Computed values

## ilmenite-type ZnGeO3 in R-3
GGA-PBEsol results
computed band-gap energy: 2.05 eV